r2SCAN on r2SCAN+rVV10 geometries predicts that a Zr atom (in C4H12N2Zr; bonded to 2 N, and to 3 O of the surface) of the adsorbed product of the step O-H* + O-Zr(NMe2)3* → (O)2Zr(NMe2)2* + HNMe2 (earlier: Zr(NMe2)4 binds at O-H and loses NMe2 as HNMe2) on hydroxylated hexagonal La2O3(0001) with a surface OH concentration of 10.0 × 10¹⁴ cm⁻² (coverage 0.83 × 10¹⁴ cm⁻²) (remark: one of several forms of this termination; the surface is metastable, as it has a lower form; the product may have lower forms) has a Bader charge of Zr (ground state) of 2.47 e.